crystal; symmetry; case; functional; remark; result
isolated neutral C–Ca diatomic system; -; lowest state found, referenced to the free atoms; scalar-relativistic CCSD(T); not checked against measurements; "interaction energy (1.4 Å apart) 3.891 eV; interaction energy (1.5 Å apart) 2.425 eV; interaction energy (1.6 Å apart) 1.428 eV; interaction energy (1.8 Å apart) -0.141 eV; interaction energy (2 Å apart) -1.414 eV"
4H-SiC; -; C-site Co, 4H, C k site, +1 charge state, off-center Co, resembling a vacancy–interstitial pair; r²SCAN; -; "distance from Co to Si (the 3 nearest Si among the neighbors of Co and of its starting site) 2.07 Å; stretching force constant between Co and Si (the 3 nearest Si among the neighbors of Co and of its starting site) 13.6 eV/Å²; distance from Co to C (the nearest C among the neighbors of Co and of its starting site) 2.20 Å; stretching force constant between Co and C (the nearest C among the neighbors of Co and of its starting site) 3.0 eV/Å²; distance from Co to C (the 2nd to 3rd nearest C among the neighbors of Co and of its starting site) 2.21 Å; stretching force constant between Co and C (the 2nd to 3rd nearest C among the neighbors of Co and of its starting site) 2.7 eV/Å²"
the gas-phase reaction IrCl3 → IrCl2 + Cl; -; -; a collision-limit estimate on ωB97M-V//PBE0-D3(BJ); "not checked against measurements; spin-orbit coupling is treated only roughly"; "log10 of an upper bound on the high-pressure rate constant in s⁻¹ (200 °C) -10.0; log10 of an upper bound on the high-pressure rate constant in s⁻¹ (300 °C) -5.6; log10 of an upper bound on the high-pressure rate constant in s⁻¹ (400 °C) -2.6"
an isolated pair of neutral Cr and Pd atoms; -; lowest electronic state found, the interaction energy over the bare nuclei's repulsion; scalar-relativistic r²SCAN; not checked against measurements; "screening function (1.2 Å apart) 0.00328; screening function (1.3 Å apart) 0.00218; screening function (1.4 Å apart) 0.00144; screening function (1.5 Å apart) 0.000902; screening function (1.6 Å apart) 0.000510; screening function (1.8 Å apart) 5.96e-05"
180° DW on (21-30) in wurtzite-type Al0.750Y0.250N; -; an IDB* broken by a kink at every 2.5 cells, which steps forward by shifting these kinks along, for one random draw of 216 sites with no configurational averaging; PBEsol on r²SCAN+rVV10 geometries; "not checked against measurements; a lower form on the path isn't counted"; wall energy 206 mJ/m²
clean (110) surface of tungsten; -; "HfCl4 adsorbed on a full inhibitor layer of acetylacetone (enol) (bound by Hacac → C5H7O2* + ½ H2; 2.7 per nm²), 1.48 nm² supercell"; transition-state theory on optB88-vdW//r²SCAN+rVV10; "not checked against measurements; with estimated vibrations"; "log10 of the rate constant of molecular desorption in s⁻¹ (150 °C) 12.1; log10 of the rate constant of molecular desorption in s⁻¹ (250 °C) 13.0"
gas-phase formation of MoO2BrI and AlBrI2 from MoO2Br2 and AlI3 via ligand exchange; -; -; ωB97M-V//ωB97X-D3(BJ); not checked against measurements; "reaction enthalpy at 298 K -5.0 kJ/mol; Gibbs energy of reaction at 100 °C and 1 bar -10.8 kJ/mol; Gibbs energy of reaction at 200 °C and 1 bar -12.4 kJ/mol; Gibbs energy of reaction at 300 °C and 1 bar -14.0 kJ/mol; Gibbs energy of reaction at 400 °C and 1 bar -15.6 kJ/mol"
H interstitial near the Si(110) interface with SiO2; -; bonded to 2 Si (charge +1) or 1 Si (charge -1), 2.2 Å into Si from interface 1; r²SCAN; "one site in one model; the same calculation in HSE06 missed its lab check"; transition level above valence band of Si (+1/-1) 0.72 eV
W2NiP3; C2/m; r2SCAN structure, axes b < c < a; PBEsol + Boltzmann transport with a constant relaxation time; the same calculation in r2SCAN missed its lab check on Hall coefficients for a constant mean free path; ordinary weak-field Hall coefficient at 295 K (negative if electron-like) (averaged over directions) 0.169 ×10⁻¹⁰ m³/C
the gas-phase dissociative electron attachment e⁻ + GeMeBr3 → GeBr3 + CH3⁻; -; -; CCSD(T)//ωB97X-D3(BJ); not checked against measurements; thermochemical threshold energy at 0 K 3.20 eV
Al7InN8; No. 8; Al-site Ag, ordered compound, not a random alloy, Wyckoff site 2a, 4 × N at d_avg = 1.91 Å; HSE; this charge state isn't settled; "distance from the Ag atom to its nearest neighbour, N (charge +1) 2.15 Å; displacement of the Ag atom from the lattice site (charge +1) 0.03 Å; distance from the Ag atom to its nearest neighbour, N (charge 0) 2.14 Å; displacement of the Ag atom from the lattice site (charge 0) 0.01 Å; distance from the Ag atom to its nearest neighbour, N (charge -2) 2.26 Å; displacement of the Ag atom from the lattice site (charge -2) 0.11 Å"
symmetric [1-10] tilt boundary Σ19 (116) with S solute in its core in body-centred cubic Mo; -; interstitial dopant, areal concentration 1.63×10¹⁸ m⁻²; r²SCAN + Landauer transport; "this method missed its lab check on pure metals' clean boundaries; may not be converged"; "specific resistance added to the clean boundary's 0.070 fΩ m²; specific resistance 0.921 fΩ m²; mean electron reflection probability 53.2 %; Landauer conductance per area 0.5776 ×10¹⁵ S/m²"
alpha-quartz SiO2; No. 154; C-Al pair (C_Si–Al_Si), charge 0, spin 1/2, about C1 symmetry, nucleus: O with 1 Si at 1.66 Å, with the most spin; r²SCAN on HSE06 geometries; -; "quadrupole coupling eQVzz/h of ¹⁷O -15.3 MHz; net spin on the atom (in its Voronoi cell) 0.901 electrons"
the gas-phase dissociation Sb(OMe)3⁻ → Sb(OMe)2 + OCH3⁻; -; -; ωB97M-V//ωB97X-D3(BJ); not checked against measurements; dissociation energy at 0 K 1.95 eV
AlH2(Me-amd) adsorbed on Rh(111); -; Me-amd: N,N'-dimethylacetamidinate; RPBE//rev-vdW-DF2; "the same calculation in rev-vdW-DF2 missed its lab check; a bond is so stretched that an adsorbate may be little more than its pieces; some starts fell apart, so it may be short-lived"; "adsorption energy (negative if bound) -2.62 eV; formation energy (against Al(s), CH4(g), NH3(g) and H2(g)) 2.36 eV"
2×1-reconstructed Ge(001), otherwise H-terminated; -; "reaction GeH3* + H* → GeH2* + H2(g) (elimination from an adsorbed fragment; the group's H leaves with the other site's H) at neighbouring atoms of two dimers in one row (Ge-GeH3 and Ge-H), 2.56 nm² surface cell"; HSE06-D3(BJ)//r²SCAN+rVV10; not checked against measurements; "reaction energy (to the separated products) 0.96 eV; reaction energy (to the adsorbed products, before desorption) 2.21 eV"
perovskite compound KTaO3; -; stress-free, space group Pm-3m, pseudocubic axes a ≤ b ≤ c; r²SCAN+rVV10; "not checked against measurements; from finite fields, so perhaps 2-3% low"; "optical permittivity along a 4.87; optical permittivity along b 4.88; optical permittivity along c 4.88"
rearranged form of fluorinated β-Ga2O3(010), with terminal F and bridging F, after replacing 0.7 O per nm² by 2 F each; -; 1.37 nm² surface cell; r²SCAN+rVV10; -; "highest occupied level of the slab's upper half (relative to vacuum) -9.45 eV; lowest unoccupied level of the slab's upper half (relative to vacuum) -6.07 eV"
P21/c ZrO2 with 6.25% of the cations replaced by Gd, charge-balanced by O vacancies at 1.56% site concentration; -; epitaxial constraint: polar phase (001), biaxial strain +1%, orientation of lowest energy for this phase, 1 SQS, Zr30Gd2O63; r²SCAN+rVV10; not checked against measurements; energy relative to the polar Pca21 film -21.6 meV per formula unit
CCHCCO* fragmentation step giving CCHC* + CO* on an Ru(10-11) slab; -; -; harmonic transition-state theory on r²SCAN+rVV10//rev-vdW-DF2; the same calculation in rev-vdW-DF2 missed its lab check on barriers; "log10 of the forward rate constant in s⁻¹ (200 °C) 9.5; log10 of the forward rate constant in s⁻¹ (300 °C) 10.2; log10 of the forward rate constant in s⁻¹ (400 °C) 10.6; log10 of the backward rate constant in s⁻¹ (300 °C, per site at unit coverages) 1.2"
amorphous oxide with a metal composition of In:Ga:Zn = 2:1:1; -; "Ga atom (neighbours O at 1.80, 1.83, 1.86 and 1.89 Å; nearest metal Ga at 3.13 Å; 2.51 Å from the defect) at interstitial H (charge +1; as a hydroxyl; nearest metals Ga at 2.5 Å, In at 2.7 Å, In at 3.0 Å, In at 3.3 Å and Zn at 3.5 Å)"; LAK on r²SCAN geometries; "such values missed their lab check; a learned potential made the glass"; "quadrupole coupling C_Q of ⁷¹Ga 20.9 MHz; field-gradient asymmetry η 0.42"
Ca-doped Sr3Ti2O7 (Ruddlesden-Popper phase, 2 Sr replaced per 2 formula units); -; lowest arrangement found, stress-free, space group Cc; GGA-PBEsol; not checked against measurements; "lowest zone-center optical phonon (24-atom cell, no LO-TO splitting) 90 cm-1; highest zone-center optical phonon (24-atom cell, no LO-TO splitting) 805 cm-1"
Ti2CN; No. 141; vacancy-mediated migration of W, ordered alloy, substitutional on the Ti site, paired with a Ti vacancy; r²SCAN; -; "Bader charge of W (at the transition state) 1.85 e; magnetic moment of W (at the transition state) 0.0 μB; relaxation volume (at the transition state) 5.7 Å³; shortest W-N distance (at the transition state) 1.89 Å; shortest W-C distance (at the transition state) 2.12 Å"
aqueous-phase [Zn(NO3)2(H2O)4]; -; "octahedral, singlet, ligand bound by 2 O; ligand, in any protonation state: nitrate"; B3LYP-D4/C-PCM with no outer waters; -; highest harmonic wavenumber 3824 cm-1